First-principles data

With CCSD(T) with measured sublimation enthalpies and rev-vdW-DF2's formation energy of the solid, we obtain for the reaction TiF4(g) + 3/2 Si2Cl6(g) + 9/2 H2(g) → TiSi2(s) + SiF4(g) + 9 HCl(g) a change in enthalpy on reaction, ΔH, at 298 K of 4.22 eV.
With ωB97M(2) with measured sublimation enthalpies, we obtain for the formation of solid molybdenum from MoCl₄(g) and 4/3 (CH₃)₃CNH₂(g) with evolution of 4/3 CH₃C(CH₂)CH₃(g), 2/3 N₂(g) and 4 HCl(g) (remark: the same calculation in ωB97M-V missed its lab check) a change in enthalpy on reaction, ΔH, at 298 K of 1.20 eV.
Calculations on the reaction TaCp(CO)4(g) + 2 SiH3CH3(g) → TaSi2(s) + 7/3 CH3CCH(g) + 4 CO(g) + 23/6 H2(g) with ωB97M(2) with measured sublimation enthalpies and rev-vdW-DF2's formation energy of the solid (remark: the same calculation in ωB97M-V missed its lab check) yield a change in enthalpy on reaction, ΔH, at 298 K of 5.59 eV.
Calculations on the reaction Ru(dmpd)2(g) + 28 N2O(g) → Ru(s) + 14 CO2(g) + 11 H2(g) + 28 N2(g) (dmpd: 2,4-dimethylpentadienyl) with CCSD(T) with measured sublimation enthalpies yield a change in enthalpy on reaction, ΔH, at 298 K of -83.25 eV.
Calculations on the reaction IrF6(g) + B2H6(g) → Ir(s) + 2 BF3(g) + 3 H2(g) with ωB97M-V with measured sublimation enthalpies (remark: this method missed its lab check) yield a change in enthalpy on reaction, ΔH, at 298 K of -14.25 eV.
With ωB97M(2) with measured sublimation enthalpies, we obtain for the reaction Rh(acac)3(g) + 1/2 (CH3)3CNH2(g) → Rh(s) + 3 Hacac(g) + 1/2 CH3CCH(g) + 1/2 HCN(g) (Hacac: acetylacetone (enol), acac: acetylacetonate) (remark: the same calculation in ωB97M-V missed its lab check) a change in enthalpy on reaction, ΔH, at 298 K of 1.72 eV.